| compound | symmetry | case | method | remark | ΔE$_{sub}$ [eV] |
|---|---|---|---|---|---|
| beta-GaS | P6$_3$/mmc, no. 194 | I$_\text{S}$, sublattice concentration 1/16 | r2SCAN+D3(BJ) | - | 2.2 |
| TaMo$_2$CrN$_2$ | P4mm, no. 99 | S$_\text{N}$ (next to 4 Cr, 1 Mo and 1 Ta), sublattice concentration 1/8 | DFT-r2SCAN | - | 1.4 |
| triclinic CuWO$_4$ | P$\bar{1}$, no. 2 | Ta$_\text{W}$, sublattice concentration 1/4 | DFT-HSE06 | not the ground state; doubtful: it includes the strain energy of another functional's geometry | -0.4 |
| SnGeSi3 | R-3m | Sb substituting for Sn, 1 in 6 | DFT-HSE06 | doubtful: it includes the strain energy of another functional's geometry | 0.6 |
| InGaAlAs$_3$ | C2, no. 5 | Bi$_\text{As}$ (next to 1 Al, 1 Ga and 2 In), sublattice concentration 1/18 | N12 | doubtful: it includes the strain energy of another functional's geometry | 1.3 |
| YRh$_4$Si$_2$ | P4$_2$/mnm, no. 136 | Ga$_\text{Si}$, sublattice concentration 1/8 | DFT-r2SCAN | - | 0.9 |
| Sr$_2$Au$_3$Ga | Pmm2, no. 25 | Al$_\text{Ga}$, sublattice concentration 1/4 | DFT-r2SCAN | - | 0.1 |
| Pd$_4$Ni$_4$Ge$_5$Si$_3$ | Pm, no. 6 | Cu$_\text{Ni}$ (next to 5 Ge, 3 Ni, 1 Pd and 1 Si), sublattice concentration 1/8 | DFT-HSE06 | - | 1.2 |
| delafossite CuInO$_2$ | - | Zr$_\text{Cu}$, sublattice concentration 1/13 | r2SCAN+D3(BJ)-ATM | - | -0.8 |
| ScZr$_4$N$_4$ | I4/m, no. 87 | P$_\text{N}$, sublattice concentration 1/16 | MS-B86bl | doubtful: it includes the strain energy of another functional's geometry | 2.3 |
| BaRh$_2$Sb | R$\bar{3}$m, no. 166 | Si$_\text{Sb}$, sublattice concentration 1/8 | DFT-PBEsol | - | -0.1 |
| Ta$_2$WMoSe$_8$ | P1, no. 1 | Sb$_\text{Se}$ (site 7 of 8), sublattice concentration 1/16 | OFR2 | doubtful: it includes the strain energy of another functional's geometry | 2.1 |